Calculated properties

1. Zr2Co2Zn in Immm, (1 1 2)-oriented surface: RPBE adsorption energy of whole N2 in RPBE -0.87 eV